{"compound": "Heusler AgAuZn2", "system": "J ⟂ [1-10] within the (110) surface plane, single crystal, Fuchs-Sondheimer-type diffuse surfaces with p = 0", "method": "r2SCAN + a Boltzmann size-effect model", "remark": "not checked against measurements; its bulk resistivity comes from a calculation that missed its lab check", "electrical resistivity as a 5 nm thin film at 295 K [μΩ cm]": 12.7, "electrical resistivity as a 10 nm thin film at 295 K [μΩ cm]": 9.99, "electrical resistivity as a 20 nm thin film at 295 K [μΩ cm]": 8.35}
{"compound": "niobium tin carbide MAX phase", "space_group": "P63/mmc", "system": "single-crystalline, (0001) top surface, I ∥ [11-20], specularity parameter p = 0 at all surfaces", "method": "r2SCAN + a Boltzmann size-effect model", "remark": "not checked against measurements; its bulk resistivity comes from a calculation that missed its lab check", "electrical resistivity as a 5 nm thin film at 295 K [μΩ cm]": 19.5, "electrical resistivity as a 10 nm thin film at 295 K [μΩ cm]": 16.8, "electrical resistivity as a 20 nm thin film at 295 K [μΩ cm]": 15.4}